HSE06 + one-dimensional multiphonon theory predicts that a Ca-for-Si substitution in 4H-silicon carbide [P63mc, No. 186] (Si(k) site, total magnetization 1 μ_B (q = -1) and 0 μ_B (q = -2)) (remark: from an extrapolated curve; other routes probably dominate; depends on where the coupling is taken; such values missed their lab check badly, and real capture can be far faster) has a direct non-radiative multiphonon capture cross-section for holes at room temperature, defect initially in charge state -2 of 7.2e-19 cm², a direct non-radiative multiphonon capture cross-section for holes at 150 K, defect initially in charge state -2 of 6.7e-19 cm², a direct non-radiative multiphonon capture cross-section for holes at 450 K, defect initially in charge state -2 of 1.4e-18 cm², a hole capture coefficient Cp at room temperature by direct multiphonon capture, initial charge state -2 of 6.5e-12 cm³/s and a thermal activation energy of σp near 300 K, hole capture by the defect in charge state -2 of 0.03 eV.

DFT (r2SCAN) gives an Au interstitial in tetragonal zirconia (remark: this charge state isn't settled) a dNN(Au–O) at q = +4 of 1.98 Å and a dNN(Au–O) at q = -3 of 2.31 Å.

HISS predicts that interstitial Ag in wurtzite GaN [P63mc] (net spin 1 μB at charge +2 and 0 μB at charge +1) (remark: such values missed their lab check) has a vertical emission energy for radiative capture of an electron by the defect in charge state +2 of 2.88 eV, a vertical photoionization energy for electron emission from charge state +1 of 4.04 eV and an optical ionization energy (vertical) for hole detrapping from charge +2 of 1.18 eV.

r2SCAN-D4//ωB97X-D3(BJ) gives the gas-phase ion-pair formation e⁻ + PMe2(NCO) → PMe(NCO)⁺ + CH3⁻ + e⁻ (remark: not checked against measurements) a thermochemical threshold Eth(0 K) of 10.84 eV.

HSE06-D3(BJ)//r2SCAN+rVV10 gives the reaction [C2H3O2]* + Hf(OiPr)4 → OiPr* + [C2H3O2]Hf(OiPr)3 (Hf(OiPr)4 = tetraisopropoxohafnium) at a full inhibitor layer of acetic acid (bound by AcOH + NH2* → C2H3O2* + NH3; 4.3 per nm²), less one molecule per cell, on amorphous Si3N4 film surface with NH2 and NH site densities of 4.3 and 4.3 nm⁻², respectively (cell footprint 1.16 nm²) (remark: not checked against measurements; crowded by its periodic images; from a constrained structure, not a true saddle; its edge-sharing tetrahedra may be unusually reactive; one patch of a glass that a learned potential made; the slab has a lower form) an ETS − EIS, with the adsorbed state as initial state (IS) of 2.13 eV.

PBEsol ΔSCF on r2SCAN geometries predicts that a Ga-for-Sn substitution in rutile tin dioxide [P42/mnm, No. 136] (charge -1, atom: O with 1 Ga at 2.01 Å and 2 Sn at 2.03 to 2.05 Å, 2.0 Å from the defect) (remark: such values missed their lab check) has an EB(O 1s) − EB(O 1s, perfect crystal) of -0.70 eV.

RPBE on rescaled PBEsol geometries predicts that atomic Cl_ads on the (111) face of silver [Fm-3m, No. 225] (close-packed A step (square microfacet), unreconstructed vicinal (557) surface, terrace width 14.1 Å, one Cl per 8.6 Å of step length) (remark: not checked against measurements) has an energy gain on moving from the preferred terrace site to the preferred step site (positive if more stable at the step) of 0.20 eV, a change in step energy per unit length on moving Cl from the terrace to the step of -23 meV/Å, a log₁₀(θ_step/θ_terrace) for the most favorable step and terrace sites in the dilute Boltzmann limit at 25 °C of 3.4, a log₁₀(θ_step/θ_terrace) for the most favorable step and terrace sites in the dilute Boltzmann limit at 200 °C of 2.1 and a log₁₀(θ_step/θ_terrace) for the most favorable step and terrace sites in the dilute Boltzmann limit at 400 °C of 1.5.

HSE06-D3(BJ)//r2SCAN+rVV10 gives the reaction [C4H12NSi]H* + MoCl5 → [C4H12NSi]MoCl4* + HCl at a full inhibitor layer of bis(dimethylamino)dimethylsilane (bound by SiMe2(NMe2)2 + 2 H* → SiC4H13N* + C2H7N; 2.0 per nm²) on amorphous WO3 with 4.1 OH/nm² (model of the native oxide on W) (cell footprint 1.46 nm²) (remark: not checked against measurements; a product has no bond to the surface, and might desorb; one patch of a glass that a learned potential made; other bonds change too; the reference layer relaxed to a lower form) a reaction energy from the separated reactants to the adsorbed products of -1.32 eV and a reaction energy from the separated reactants to the separated products of -0.92 eV.

DD-PBE0 gives one added water molecule (whole or as two hydroxyls) in amorphous In-Zn oxide (In:Zn = 2:1) (at a site beside a void where it rests at charge 0 as two hydroxyls, with O bonded to In at 2.19 Å, In at 2.22 Å, In at 2.29 Å, and O bonded to In at 2.14 Å, In at 2.22 Å, In at 2.50 Å, Fermi level at the conduction band minimum, against water vapour) (remark: a learned potential made the glass; not checked against measurements, and a related check on crystals missed; without dispersion; one site in one model) a charged-state formation energy (q = 0) of -0.64 eV.

r2SCAN-D4//PBE0-D3(BJ) predicts that the gas-phase reaction Si(nPr)F3 → SiHF3 + propene (remark: not checked against measurements) has a one-step enthalpy of the transition state relative to the reactants at 298 K of 309.2 kJ mol⁻¹.

rev-vdW-DF2 predicts that the reaction Rh(acac)3(g) + 9/2 N2H4(g) → Rh(s) + 9 HCN(g) + 6 CO(g) + 15 H2(g) (acac: acetylacetonate) (remark: this method missed its lab check, putting depositions too far uphill) has an electronic contribution to the reaction energy of 20.15 eV, a thermodynamic driving force as ΔG of reaction at 200 °C, each gas at 1 bar of -0.78 eV, a thermodynamic driving force as ΔG of reaction at 300 °C, each gas at 1 bar of -4.24 eV and a thermodynamic driving force as ΔG of reaction at 400 °C, each gas at 1 bar of -7.74 eV.

ωB97M-V//ωB97X-D3(BJ) gives the gas-phase dissociation iBu → iPr + CH2 (parent molecule: isobutyl radical) (remark: not checked against measurements) a bond dissociation energy at 0 K of 4.09 eV.